Computed values

We ran r2SCAN on interstitial He diffusion in Pd (space group Fm-3m, cubic) (highest-energy TS for 3D migration, He neighbors: 4 Pd) (remark: run without spin, though r2SCAN would give the crystal moments) and found that its vibrational energy ħω of He in the fixed host (lower of two modes across the path) is 48 meV and its vibrational energy ħω of He in the fixed host (higher of two modes across the path) is 53 meV.
We ran r2SCAN on He_i in TiSi (space group Pnma, orthorhombic) (energetically preferred site, He with 4 Ti and 2 Si neighbors) and found that its vibrational energy ħω of He in the fixed host (lowest of three modes) is 44 meV, its vibrational energy ħω of He in the fixed host (middle of three modes) is 57 meV and its vibrational energy ħω of He in the fixed host (highest of three modes) is 74 meV.